formula, space group, theory, remark, compression modulus [GPa]
PdCuAl2, "P4/mmm, no. 123", MACE-MPA-0 (machine-learned potential), -, 140
ScZrZn2, "Amm2, no. 38", PET-OMAD-S (machine-learned potential), -, 86
BaNb2O6, "C2/m, no. 12", PET-MAD-S 1.6 (machine-learned potential), -, 84
TaGaOCl4, "C2, no. 5", rVV10, -, 26
Sc3Pd2Al3Si, P-62m, PET-OMAD-S (machine-learned potential), -, 105
Hg3Se2Te, P3m1, PET-OMat-S (machine-learned potential), -, 37
Ir2RhPt, "Pmm2, no. 25", GGA-PBEsol, -, 338
SnZnSe2, "R3m, no. 160", rev-vdW-DF2, -, 26
Cu3BiS4, "P-43m, no. 215", HSE, -, 70
Ba2SbAsO6, "Fm-3m, no. 225", DFT-LDA, -, 157
ScZrW4, F-43m, vdW-DF3-opt2, -, 206
ZrPd2In, P63/mmc, PET-OMAD-S (machine-learned potential), -, 141
Sr2IrH5, "I4mm, no. 107", GGA-PBEsol, -, 46
BaCaOSe, P63mc, HSE, -, 46
Li2Sr2BrCl5, "P1, no. 1", GGA-PBEsol, -, 19
CaTiNi2, "P4/mmm, no. 123", MACE-MPA-0 (machine-learned potential), -, 81
Ba2ScAsO6, Fm-3m, GGA-PBEsol, -, 160
Cd3Hg2S4Te, "Imm2, no. 44", N12, -, 53
LaCN2I, "P21/m, no. 11", GGA-PBEsol, -, 71
BaZn2Al, "R-3m, no. 166", PET-MAD-S 1.6 (machine-learned potential), -, 44
RaPbTeO6, "P312, no. 149", PET-MAD-S 1.6 (machine-learned potential), -, 76
La2Cu2SbP, P-6m2, PET-OMat-S (machine-learned potential), -, 82
Sr2GaBiO6, "C2/m, no. 12", MACE-MPA-0 (machine-learned potential), -, 125
InGeI2Br, Cm, GGA-PBEsol, -, 14
V2Fe, "Cmcm, no. 63", GGA-PBEsol, -, 241
TaNb2AlB8, P6/mmm, GGA-PBEsol, -, 260
Ba2Sc2Ag2SeS5, "Cm, no. 8", MACE-MPA-0 (machine-learned potential), -, 54
In2AlNAs2, "P3m1, no. 156", GGA-PBEsol, -, 74
HfV2C, "Cmmm, no. 65", MACE-MPA-0 (machine-learned potential), -, 151
BaCaPBr, "R3m, no. 160", GGA-PBEsol, -, 33
Hf2TaNb3N6, "R32, no. 155", GGA-PBEsol, -, 320
Mo2Al, "Fmmm, no. 69", EAM (force field), doubtful: it relaxed to a cell whose proportions differ from the given one's by over 8%, 124